Calculated properties

## FeB-type hafnium monosilicide, (0 0 1) surface, 10.4 Å film
rev-vdW-DF2 results
calculated E_gap: 0.00 eV

## Al4NiPt3La2 in P-4m2, tetragonal, neutral Pt vacancy (VPt) (5-fold site), 30-atom cell, from the pure elements
PET-MAD-S 1.6 (machine-learned potential) results
E_form: 3.11 eV

## K2SrCd2O4 in C2/m
HSE06 hybrid DFT results
calculated E_gap: 2.73 eV

## Ge8Se5S3 in Cm, monoclinic
r2SCAN+rVV10 results
E_f: -0.20 eV/atom